NaPtPb₂ [Cmcm, no. 63] by r²SCAN-L → formation energy -0.32 eV/atom
Zr₂Ge [I4/mcm, no. 140] by r2SCAN meta-GGA → atomic volume 20.0 A^3/atom
Mn₂ZnGa [P4/mmm, no. 123] by r2SCAN meta-GGA → relative change in magnetic moments Δm/m at ΔV/V = +1% 0.68 %
Mg₂SeS [P4̄m2, no. 115] by HSE06 hybrid DFT → calculated band gap 3.83 eV
Cs2Ag2ZrTe4 [C222] by HSE06+D3 → formation energy -0.89 eV/atom
ScAsO₃(001) [Pnma, no. 62] by r2SCAN meta-GGA → surface energy per unit area 0.28 J m-2
HgGa₂O₄ [Fd3̄m, no. 227] by r2SCAN meta-GGA → rigidity modulus 50 GPa, modulus of elasticity 137 GPa
Fe₄Ni₅ [I4/mmm, no. 139] by r2SCAN meta-GGA → magnetization M 1.73 Bohr magnetons per atom